monoclinic KRb3AuICl2 (space group Pm) was studied in PBEsol+D3(BJ), where its formation energy equals -1.49 eV per atom.
HfTiNbGa (space group P4mm, tetragonal) was studied in MACE-MPA-0 (machine-learned potential), where its formation energy equals -0.28 eV per atom.